Q: What does r²SCAN+rVV10 give for a shorted capacitor of tetragonal (P4mm) PbZr0.5Ti0.5O3 (001) between Pt(001) electrodes (16 cation planes thick, ending in (Zr,Ti)O2 below and PbO above, ordered alloy, fcc Pt strained to fit the film, abrupt single-domain model, polarized away from the top interface, planes counted from the interface that the polarization points away from) (remark: not checked against measurements)?
A: The mean QTAIM charge of the cations in cation plane 7 is 1.40 e, the mean QTAIM charge of the cations in cation plane 8 is 2.46 e, the mean QTAIM charge of the cations in cation plane 9 is 1.40 e, the mean QTAIM charge of the cations in cation plane 10 is 2.46 e, the mean QTAIM charge of the cations in cation plane 11 is 1.40 e and the mean QTAIM charge of the cations in cation plane 12 is 2.46 e.